Computed values

| Formula | Symmetry | System | Theory | Magnetic moment [μB per atom] |
|---|---|---|---|---|
| CrCu4In | F-43m | - | PBEsol | 0.60 |
| InPdTi | Cmcm | lattice fixed to that of HfPdIn | LDA | 0.00 |
| MoAu3 | Pmmn | - | PBEsol | 0.21 |
| F6RhZn | R-3 | (0001) in-plane biaxial strain of +2.4%, no out-of-plane cell relaxation | r²SCAN+rVV10 | 0.12 |